DFT results

| crystal | system | method | remark | shortest Zr–O bond length [Å] | length of the longest zirconium–oxygen bond [Å] | interatomic distance of the Zr-Cl bond (substrate to adsorbate) [Å] |
|---|---|---|---|---|---|---|
| ZrO2(-111) (monoclinic, clean surface) | surface Zr atom (bonded to 6 O, and to Cl of the adsorbate; 1.3 Å below the adsorbate-free surface's top heavy atom; one of 4 alike) beside the adsorbed product of the step TiCl3* → TiCl2* + Cl* (earlier: TiCl4 dissociates at its bond to Cl), surface coverage 0.75 nm⁻² | r2SCAN+rVV10 | the product may have lower forms | 2.02 | 2.26 | 2.71 |